First-principles data

In1 S6 Y3 (Cmc2_1), -2.25% [100] uniaxial strain | DFT (PBEsol) | volume 22.5 Å³/atom
MnFe11Ir4 (Pm-3m), +0.8% biaxial strain in the (001) plane | OFR2 | volume 12.4 Å³/atom
Al3 Ga1 Se6 (Cm) | DFT (PBEsol) | volume 27.3 Å³/atom
Nb1 Pt14 V1 (P-1) | DFT (PBEsol) | volume 15.0 Å³/atom
Ga5AlN2As4 (P3m1) | PET-MAD-S 1.6 (machine-learned potential) | volume 18.7 Å³/atom
Al1 F6 Sb1 (R-3) | vdW-DF3-opt1 | volume 13.1 Å³/atom
Ag1 Ca1 La1 S1 Se2 (Cmcm) | DFT (r2SCAN) | volume 25.3 Å³/atom
Sc2InSe (R-3m), -1.5% uniaxial strain along [11-20] | DFT (r2SCAN) | volume 22.4 Å³/atom
O2 Pb2 Se2 Zr1 (I4/mmm) | DFT (PBEsol) | volume 19.9 Å³/atom
BaSrCuAsO (P-1) | r2SCAN+D4 | volume 22.7 Å³/atom
Mn1 Ni1 Rh1 Ta1 (I-4m2) | hybrid DFT (HSE06) (remark: doubtful: it relaxed to a cell whose proportions differ from the given one's by over 8%) | volume 14.2 Å³/atom
AgIn (P6/mmm) | DFT (PBEsol) | volume 22.2 Å³/atom